Simulation summary

Cs2MoS4 (space group Pnma), (001) surface, ending in Cs over 2 S | r²SCAN+rVV10 | surface energy per unit area 0.2 J m⁻²
BaAgP (space group No. 194), (101̄2) face, top layer AgP, then 2 Ba | r²SCAN+rVV10 | surface energy per unit area 0.8 J m⁻²
YPt₃B (space group No. 99), (1 0 0) face, top layer half a plane of YPt, then Pt₂B | r²SCAN | surface energy per unit area 2.0 J m⁻²
Th₃In₅ (space group No. 63), (1 1 1) face, top layer In, then In and Th | r²SCAN | surface energy per unit area 1.0 J m⁻²
CsCu₂Br₃ (space group No. 63), (0 1 0) face, top layer Cs, then Br | r²SCAN+rVV10 | surface energy per unit area 0.2 J m⁻²
Sr7Nb6O21 (space group R-3), (0001) surface, ending in Sr over 3 O | r²SCAN | surface energy per unit area 0.8 J m⁻²
Ca₂O(SO₄) (space group No. 12), (0 0 1) face, top layer O, then OS | r²SCAN | surface energy per unit area 0.2 J m⁻²
ZrFeP (space group No. 62), (1 0 1) face, top layer ZrP, then Zr | r²SCAN | surface energy per unit area 2.0 J m⁻²
UH₈C₁₄O₆ (space group No. 12), (1 0 0) face, top layer O, then 4 H | r²SCAN+rVV10 | surface energy per unit area 0.1 J m⁻²
U₂Ir₂Sn (space group No. 127), (1 0 0) face, top layer half a plane of Sn, then Ir | r²SCAN | surface energy per unit area 1.4 J m⁻²
YbAl₂Ge₂ (space group No. 164), (0001) face, top layer Al, then Ge | r²SCAN | surface energy per unit area 0.9 J m⁻²
USbTe (space group No. 129), (0 0 1) face, top layer Te, then U | r²SCAN+rVV10 | surface energy per unit area 0.5 J m⁻²
USb₂O₆ (space group No. 12), (1 1 1̄) face, top layer 2 O, then O | r²SCAN+rVV10 | surface energy per unit area 0.7 J m⁻²
Sr2MgH6 (space group P-3m1), (01-11) surface, ending in 2 H over H | r²SCAN | surface energy per unit area 0.5 J m⁻²
LaTi₂Ir₂ (space group No. 139), (1 0 1) face, top layer half a plane of La, then Ti | r²SCAN | surface energy per unit area 1.8 J m⁻²
SnMoO₂ (space group No. 12), (1 1 1̄) face, top layer O, then SnMo | r²SCAN+rVV10 | surface energy per unit area 0.5 J m⁻²
Ca₃Al₂Si₂ (space group No. 71), (0 0 1) face, top layer Ca, then Si | r²SCAN | surface energy per unit area 0.6 J m⁻²
Ti₄N (space group No. 65), (1 1 0) face, top layer Ti, then Ti and N | r²SCAN | surface energy per unit area 2.2 J m⁻²
AgScCr₂O₈ (space group No. 119), (1 0 0) face, top layer O, then O and AgScCr₂O₄ | r²SCAN | surface energy per unit area 0.2 J m⁻²
Ca₂Ir₃Al₉ (space group No. 63), (1 1 0) face, top layer Al, then CaIr₂Al₅ | r²SCAN | surface energy per unit area 1.6 J m⁻²
BaV(PO₄)₂ (space group No. 12), (1 0 0) face, top layer O, then O | r²SCAN+U | surface energy per unit area 0.8 J m⁻²
alpha-Cu3V2O8 (space group P-1), (010) surface, ending in O (out of VO2) over VO (out of VO2) and CuO | r²SCAN | surface energy per unit area 0.8 J m⁻²
SrGa₂S₄ (strontium thiogallate) (space group No. 66), (0 2 3) face, top layer half a plane of Ga₂S₂, then S | r²SCAN | surface energy per unit area 0.6 J m⁻²
delafossite AgFeO2 (space group R-3m), (01-15) surface, ending in half a plane of Ag over O | r²SCAN+U | surface energy per unit area 1.1 J m⁻²